Simulation summary

hexagonal HfB₂ in P6/mmm, interstitial magnesium diffusion / optB86b-vdW on r2SCAN geometries (remark: not checked against measurements; may not be converged with the cell's size) / formation energy of the highest transition state for Mg migration, referenced to bulk Mg 13.47 eV
hexagonal Zr in P6₃/mmc, interstitial manganese diffusion / RPBE on r2SCAN geometries (remark: not checked against measurements) / formation energy of the highest transition state for Mn migration, referenced to bulk Mn 1.57 eV
TiB2 in P6/mmm, Au migration by the interstitial mechanism / r²SCAN (remark: not checked against measurements; may not be converged with the cell's size) / formation energy of the highest transition state for Au migration, referenced to bulk Au 14.31 eV
hexagonal TaN in P6̄2m, interstitial iridium diffusion / PBEsol on r2SCAN geometries (remark: not checked against measurements; may not be converged with the cell's size) / formation energy of the highest transition state for Ir migration, referenced to bulk Ir 10.69 eV
hexagonal ZrB₂ in P6/mmm, interstitial titanium diffusion / PBEsol on r2SCAN geometries (remark: not checked against measurements; may not be converged with the cell's size; a lower path may be missing) / formation energy of the highest transition state for Ti migration, referenced to bulk Ti 11.72 eV